Simulation summary

| Crystal | Space group | System | Functional | Result |
|---|---|---|---|---|
| PbLa2O4 | Fd-3m | N on O's site | the study of a defect (r2SCAN, against HSE06's band edges) | defect formation energy for a midgap Fermi level, minimized over the allowed atomic chemical potentials 2.26 eV |
| Al$_3$MoO$_6$ | P2$_1$/m | - | r2SCAN+U | largest atomic magnetic moment 1.66 Bohr magnetons; μ_0M_s 0.00 T; energy gain of the FM state over the most stable alternative spin configuration -183 meV per magnetic atom |